Simulation summary

r²SCAN molecular dynamics predicts that the recoil ejection of SO from the surface of MoS$_2$ monolayer with 8.6 added O atoms/nm² (SO launched outward along the surface normal with 3.075 eV, all its atoms at one velocity, 2 S-O surface bonds, S 3.25 Å below the highest atom, 1.40 nm² cell at 0 K, single run, the outgoing fragment being the kicked atoms with any ligands still hanging on, minus any that broke away) (remark: may be off, as the trajectory didn't conserve energy well) has a magnetic moment within the departing fragment's atomic spheres at 146.37 fs of 0.05 Bohr magnetons, a magnetic moment within the departing fragment's atomic spheres at 179.37 fs of 0.02 Bohr magnetons, a magnetic moment within the departing fragment's atomic spheres at 215.36 fs of 0.01 Bohr magnetons, a magnetic moment within the departing fragment's atomic spheres at 263.36 fs of 0.00 Bohr magnetons, a magnetic moment within the departing fragment's atomic spheres at 314.36 fs of 0.00 Bohr magnetons and a magnetic moment within the departing fragment's atomic spheres at 377.36 fs of 0.00 Bohr magnetons.
r²SCAN molecular dynamics predicts that the recoil ejection of ZnF from the surface of (10-10) facet of wurtzite-structure ZnO, bare before replacement of O by 2 F at 4.5 nm⁻² (E$_{kick}$ = 7.219 eV away from the surface along its normal, on ZnF as a whole incl. bridging ligands, single run, 1 Zn-O, 4 Zn-F and 1 F-Zn anchoring bonds, Zn 0.88 Å below the topmost atom, 1.34 nm² cell, 0 K, fragment tracked as kicked atoms with attached ligands, dissociated ones removed) (remark: may be off, as the trajectory didn't conserve energy well) has a magnetic moment within the departing fragment's atomic spheres at 14.16 fs of 0.00 Bohr magnetons, a magnetic moment within the departing fragment's atomic spheres at 27.95 fs of 0.00 Bohr magnetons, a magnetic moment within the departing fragment's atomic spheres at 42.36 fs of 0.00 Bohr magnetons, a magnetic moment within the departing fragment's atomic spheres at 58.47 fs of 0.00 Bohr magnetons, a magnetic moment within the departing fragment's atomic spheres at 79.42 fs of 0.00 Bohr magnetons and a magnetic moment within the departing fragment's atomic spheres at 100.42 fs of 0.00 Bohr magnetons.
r²SCAN molecular dynamics predicts that the recoil ejection of InF from the surface of initially bare amorphous InGaZnO4, then modified (added HF: 7.7 per nm²) (kick along the outward normal to the group InF as a whole, which has 3 In-O and 2 In-F bonds to the surface and whose In lies 1.80 Å below the highest atom, 1.16 nm² cell at 0 K, one trajectory after a recoil of 8.361 eV, the departing fragment being the kicked atoms with any ligands that hung on them, less any that have broken away) (remark: may be off, as the trajectory didn't conserve energy well; a learned potential made the glass) has a magnetic moment within the departing fragment's atomic spheres at 238.3 fs of 0.00 Bohr magnetons, a magnetic moment within the departing fragment's atomic spheres at 301.3 fs of 0.00 Bohr magnetons and a magnetic moment within the departing fragment's atomic spheres at 395.8 fs of 0.00 Bohr magnetons.
r²SCAN molecular dynamics predicts that the recoil ejection of HfF2 from the surface of initially bare monoclinic HfO2(-111), then modified (O replaced by 2 F: 10.7 per nm²) (kick along the outward normal to the group HfF2 as a whole, which has 4 Hf-F bonds to the surface and whose Hf lies 1.63 Å below the highest atom, 1.31 nm² cell at 0 K, one trajectory after a recoil of 10.88 eV, the departing fragment being the kicked atoms with any ligands that hung on them, less any that have broken away) (remark: may be off, as the trajectory didn't conserve energy well) has a magnetic moment within the departing fragment's atomic spheres at 16.85 fs of 0.00 Bohr magnetons, a magnetic moment within the departing fragment's atomic spheres at 34.72 fs of 0.00 Bohr magnetons, a magnetic moment within the departing fragment's atomic spheres at 55.72 fs of 0.00 Bohr magnetons, a magnetic moment within the departing fragment's atomic spheres at 82.72 fs of 0.00 Bohr magnetons, a magnetic moment within the departing fragment's atomic spheres at 109.72 fs of 0.00 Bohr magnetons and a magnetic moment within the departing fragment's atomic spheres at 147.46 fs of 0.00 Bohr magnetons.